Calculated properties

Crystal & Symmetry & Case & Method & Remark & Result \\
\hline
pristine GaN(10$\bar{1}$0) & - & ordered monolayer of the thiol C18H38S (R-SH → RS* + H*, R = octadecyl, H* on a surface anion) & rev-vdW-DF2 & this kind of calculation missed its lab check & packing density with the lowest energy per molecule (out of 2.43, 3.04 and 4.06) 4.06 molecules/nm² \\
silicon (100) surface in the 2×1 reconstruction with one hydrogen atom bonded to each dimer atom & - & N atom (in FN; bonded to F, and to 2 Si of the surface) of reacted NF3 (split into FN (on Si) and 2 × F (on Si)), at a coverage of 0.85/nm² & r2SCAN+rVV10 & other products may be lower & bond length N-F 1.47 Å; shortest bond length N-Si (to the surface) 1.73 Å; longest bond length N-Si (to the surface) 1.77 Å; height above the adsorbate-free surface's top heavy atom 0.2 Å \\
Ir & Fm$\bar{3}$m & N atoms randomly occupying interstitial sites, defect-to-lattice-site ratio 12.0:100 & GGA-PBEsol & - & shortest distance from N to the nearest N 2.60 Å; shortest distance from N to the nearest Ir 1.86 Å; shortest distance from Ir to the nearest Ir 2.50 Å \\
clean NiAl(110) surface & - & surface Al atom (bonded to 6 Ni and 4 Al, and to C of the adsorbate; 0.1 Å above the adsorbate-free surface's top heavy atom; one of 2 alike) beside intact adsorbed thiophene, at a coverage of 1.08/nm² & PBEsol ΔSCF on r2SCAN+rVV10 geometries & its lab check passed, but had no case like this & core-level Al 2p3/2 binding-energy shift (relative to the substrate's own line) 0.06 eV \\
[Sr(C$_{4}$H$_{4}$O$_{6}$)(H$_{2}$O)$_{7}$] species in an aqueous medium & - & capped square antiprismatic, singlet, ligand bound by 2 carboxyl O, protonated at alcohol O ×2; ligand, in any protonation state: L-tartrate & ωB97M-V/SMD//B3LYP-D4 with no outer waters & - & HOMO energy -9.645 eV; LUMO energy (may be a diffuse state) 0.413 eV; continuum solvation energy -321.8 kJ/mol; dipole moment 27.08 D \\
tetragonal P42/nmc phase of ZrO$_{2}$ with Sc on 6.25% of the cation sublattice, 1.56% of O sites vacant for charge compensation and a further 1.56% vacant without compensation & - & unstressed, disorder represented by a single Zr$_{30}$Sc$_{2}$O$_{62}$ quasirandom cell & r2SCAN+rVV10 & not checked against measurements & mean optical permittivity 5.27 \\
bare Ru(0001) slab & - & reaction MeSH → SMe* + H* (by S-H scission; MeSH = methanethiol), simulation cell cross-section 1.01 nm² & r2SCAN+rVV10 & not checked against measurements & reaction energy (from the separated reactants to the adsorbed products) -3.22 eV \\
gas-phase reaction Pt(MeCp)Me3 + HF → PtMe3F + MeCpH & - & - & ωB97M(2)//PBE0-D3(BJ) & not checked against measurements & reaction enthalpy at 298 K 154.9 kJ/mol \\
Cu at a Σ3(110) twist GB in bcc Mo & - & most open Mo substitutional site, solute coverage 1/0.84 nm⁻² & r²SCAN & this method missed its lab check & segregation energy from a substitutional site in bulk Mo (negative if bound) -0.02 eV \\
TaN & P$\bar{6}$m2 & carbon trapped by the tantalum vacancy, 1-fold N-coordinated C, matrix N moved away from the lattice positions & r²SCAN & - & shortest C-N distance 1.35 Å; distance of C from the nearest ideal N site (a vacated one) 0.11 Å; distance of C from the nearest vacated Ta site 2.3 Å \\
gas-phase reaction BMe2(NEtMe) → BMe2(NHMe) + C2H4 & - & - & PBE0-D3(BJ) & not checked against measurements & reaction enthalpy at 298 K 85.6 kJ/mol; reaction entropy at 298 K and 1 bar 162 J/(mol K) \\
initially bare Pd(111), after adsorbing 15.3 H per nm² & - & reaction H(g) → H(surface), 0.79 nm² cell & RPBE//r2SCAN+rVV10 & r2SCAN+rVV10 missed its lab check; its electronic state is in doubt; r2SCAN+rVV10's magnetism here may be an artefact & mean reaction energy (from zero up to this coverage) -2.59 eV \\
amorphous Si-O-C network in which 9% of the atoms are C and none are H (model stoichiometry Si$_{42}$C$_{10}$O$_{64}$) & - & one H2O molecule, min.-energy site, 1 cell, d(center–nearest atom) = 2.61 Å in pristine glass, min. contact d(H···O) = 2.09 Å & PBE0-D3(BJ) on r2SCAN+rVV10 geometries & not checked against measurements; the glass is a bond-switching model; for the intact gas, which may also react with the glass & solution energy (from the free gas, negative if bound) -0.51 eV \\
amorphous In-Ga-Zn-O (In:Ga:Zn = 1:1:4) & - & Zn atom (bonded to 4 O at 1.92 to 2.06 Å), quenched sample no. 4, free of defects & r²SCAN & such values missed their lab check; a learned potential made the glass & quadrupole coupling C_Q of ⁶⁷Zn -19.4 MHz; field-gradient asymmetry η 0.18 \\
gas-phase electron-impact dissociative ionization e + SiH$_{2}$(NSi$_{2}$H$_{6}$) → SiH$_{2}$⁺ + NSi$_{2}$H$_{6}$ + 2e & - & - & ωB97M-V//ωB97X-D3(BJ) & not checked against measurements & thermochemical threshold energy at 0 K 12.64 eV \\
(101) surface of α-cristobalite SiO$_{2}$ with a single-silanol density of 4.9 nm⁻² & - & etch step (*O)3Si(NH2) + HF(g) + H2O(g) → (*O)3SiF + H2O(g) + NH3(g) (HF replacing NH2, with H2O as the proton's relay), supercell cross-section 1.63 nm² & transition-state theory on HSE06-D3(BJ)//r2SCAN+rVV10 with a ωB97M-V cluster correction & r2SCAN+rVV10 missed its lab check on barriers; the products lie above the transition state & log10 of the rate constant of crossing the barrier in s⁻¹ (from the adsorbed state, 25 °C) 1.6; log10 of the rate constant of crossing the barrier in s⁻¹ (from the adsorbed state, 250 °C) 5.7; log10 of the rate constant of crossing the barrier in s⁻¹ (from the adsorbed state, 600 °C) 7.8 \\
gaseous Ni(dmamp)⁺ & - & triplet, cation of: (1-dimethylamino-2-methyl-2-propoxo)nickel & ωB97X-D3(BJ) & - & Hirshfeld charge on the Ni atom 0.60 e; Hirshfeld charge on the 1-dimethylamino-2-methyl-2-propoxo ligand 0.39 e; Hirshfeld spin population on the Ni atom 1.49; Hirshfeld spin population on the 1-dimethylamino-2-methyl-2-propoxo ligand 0.51 \\
O diffusion along the Σ5 (001) twist grain boundary in fcc Rh & - & - & GGA-PBEsol & the same calculation in r2SCAN missed its lab check & energy of the substitutional O above the most stable state of O there 0.35 eV; energy of the interstitial O above the most stable state of O there 0.00 eV \\
bare Cu(111) slab & - & MoO2Cl2 adsorbed on a full inhibitor layer of acetic acid (bound by AcOH → C2H3O2* + ½ H2; 6.7 per nm²), less one molecule per cell,, simulation cell cross-section 1.48 nm² & transition-state theory on rev-vdW-DF2//r2SCAN+rVV10 & not checked against measurements; it binds more strongly between the inhibitors; rates may be too high at low temperature; with estimated vibrations & log10 of the rate constant of molecular desorption in s⁻¹ (250 °C) 12.9 \\
wurtzite Al0.67Sc0.33N with Ti on 6.25% of the cation sites and compensating vacancies on 2.08% of the cation sites & - & stress-free, one quasi-random Al28Sc16Ti3N48 cell & r2SCAN+rVV10 & - & mean Bader charge of Al 2.49 e; mean Bader charge of Sc 1.89 e; mean Bader charge of Ti 2.04 e; mean Bader charge of N -2.21 e \\
gaseous Rh(C4H6) & - & name: (butadiene)rhodium & r2SCAN-D4//ωB97X-D3(BJ) & not checked against measurements; a ground state's spin is unsure & adiabatic electron affinity 0.52 eV; anion vertical detachment energy 0.68 eV \\
am-InGaZnO$_{4}$ & - & O atom (bonded to 1 In, 1 Ga and 2 Zn; 2.98 Å from the defect) at interstitial H (charge -1; as H on metal; nearest metals Zn at 1.6 Å, In at 1.9 Å, Zn at 2.6 Å, Ga at 3.0 Å and In at 3.3 Å) & r²SCAN & not checked against measurements; a learned potential made the glass; usually not the lowest form at this charge; without the cell's charged background, about 0.2 eV higher per unit of positive charge; with the core hole its sign may differ & initial-state O 1s binding-energy shift (relative to its element's mean in the defect-free film) 0.04 eV; initial-state O 1s binding-energy shift (relative to the same atom without the defect) 0.26 eV \\
beta-Ga$_{2}$O$_{3}$ & C2/m & vacancy–Sc complex (V$_{\mathrm{Ga}}$–Sc$_{\mathrm{Ga}}$), in the most stable geometry along its diffusion pathway & GGA-PBEsol & depends on the cell's size; a rival form or path lies close; not checked against measurements & relaxation volume (charge -3, Fermi level at the valence band top) 8.7 Å³; relaxation volume (charge -3, Fermi level at the conduction band bottom) -13.2 Å³ \\
ZB InP & - & P self-interstitial (P$_{\mathrm{i}}$), charge 0, spin 1/2, about Cs symmetry, nucleus: In with 4 P at 2.45 to 2.60 Å, 2.45 Å from the atom with the most spin & r2SCAN on HSE06 geometries & - & net spin on the atom (in its Voronoi cell) 0.005 electrons \\
clean TiN(100) surface & - & reaction BuCCH → C6H10* (in which its C bonds to the surface's N; BuCCH = 1-hexyne), 1.16 nm² supercell, gas pressure 10 Pa & transition-state theory on r2SCAN+rVV10 & this method missed its lab check on sticking probabilities; the product can fall back, so it assumes a further step that takes 1 s; with estimated vibrations & log10 of the net rate per site in s⁻¹, ignoring competing reactions (150 °C) -1.6; log10 of the net rate per site in s⁻¹, ignoring competing reactions (250 °C) -3.9; log10 of the net rate per site in s⁻¹, ignoring competing reactions (350 °C) -5.4; log10 of the net rate per site in s⁻¹, ignoring competing reactions (450 °C) -6.5 \\
(111) CaF$_{2}$ & - & ligand transfer F* + Al(CH3)3 → CH3* + AlF(CH3)2, which hands CH3 to a top Ca atom (originally bonded to 7 F), 1.52 nm^2 surface supercell & rev-vdW-DF2//r2SCAN+rVV10 & r2SCAN+rVV10 missed its lab check on barriers; no saddle was found; the barrier may be largely the molecule's release from another site; the ligand ends on another atom & activation barrier (from the adsorbed state) 2.32 eV \\
hcp Co & P63/mmc & Cr on Co's site & GGA-PBEsol & the same calculation in RPBE missed its lab check & relaxation volume -0.4 Å³; slope of the formation energy with tensile biaxial strain in the (001) plane -13 meV/%; slope of the formation energy with tensile strain under uniaxial stress along [100] -4 meV/% \\
ZrO$_{2}$:(Y,Nb) in the polar Pca2₁ phase, on 6.25% and 6.25% of cation sites respectively & - & film orientation (001), biaxial strain +2%, alloy model: one Zr$_{28}$Y$_{2}$Nb$_{2}$O$_{64}$ SQS, domain state: single, tensor axes: 1 = long axis, 3 = P direction from the fluorite reference & GGA-PBEsol & not checked against measurements & piezoelectric constant e33 -2.31 C/m²; piezoelectric constant e31 -3.25 C/m²; piezoelectric constant e32 -2.28 C/m²; piezoelectric constant e15 -0.61 C/m²; piezoelectric constant e24 0.64 C/m² \\
a-Al$_{2}$O$_{3}$ with a surface OH coverage of 7.2 per nm² & - & reaction SiHCl3 → SiHCl2* + Cl*, simulation cell cross-section 1.11 nm² & r2SCAN+rVV10 & this method missed its lab check on barriers; includes a surface proton's move; one patch of a glass that a learned potential made; other bonds change too; the slab has a lower form & activation barrier (from the adsorbed state) 0.19 eV \\
a-In-Zn-O (cation ratio In:Zn = 2:1) & - & O atom (bonded to 1 In and 2 Zn; 3.51 Å from the defect) at an O vacancy (charge 0; the missing O was bonded to 2 In and 2 Zn; nearest metals In at 1.7 Å, Zn at 2.2 Å, In at 2.4 Å, Zn at 2.6 Å and Zn at 3.3 Å) & r²SCAN & such values missed their lab check; a learned potential made the glass & quadrupole coupling C_Q of ¹⁷O 5.02 MHz; field-gradient asymmetry η 0.49 \\
polar o-phase (Pca21) HfO$_{2}$ (101) film with 12 layers of metal ions and vacuum on both sides & - & polar axis along c, 3 H$_{2}$O adsorbed on each surface and 1 H⁺ transferred from the positive to the negative surface per 36 Å² cell & r2SCAN+rVV10 & not checked against measurements & spacing between cation layers 7 and 8 (counted from the polarization's positive face) 1.810 Å; spacing between cation layers 8 and 9 (counted from the polarization's positive face) 1.814 Å; spacing between cation layers 9 and 10 (counted from the polarization's positive face) 1.808 Å; spacing between cation layers 10 and 11 (counted from the polarization's positive face) 1.820 Å; spacing between cation layers 11 and 12 (counted from the polarization's positive face) 1.776 Å \\
Hf$_{0.5}$Zr$_{0.5}$O$_{2}$ in the polar orthorhombic Pca2_1 phase & - & cell relaxed to zero stress, single Hf$_{16}$Zr$_{16}$O$_{64}$ SQS, all units switched together through Pbcm, oxygen penetrating the cation planes & r²SCAN & not checked against measurements & switching barrier 161.8 meV per formula unit; spontaneous polarization (half the charge switched along c) 68.5 μC/cm² \\